formula & case & functional & remark & basal-plane high-frequency permittivity ε_∞,11, 3 ∥ c & extraordinary component of the high-frequency dielectric tensor, E ∥ c \\
\hline
wurtzite-type AlN with magnesium substituted on 25% and tungsten on 8.33% of the cation sites & zero stress, one Al32Mg12W4N48 special quasirandom structure (SQS) & DFT (PBEsol) & the same calculation in r2SCAN+rVV10 missed its lab check; the gap is narrow, which makes responses unsure & 5.58 & 5.85 \\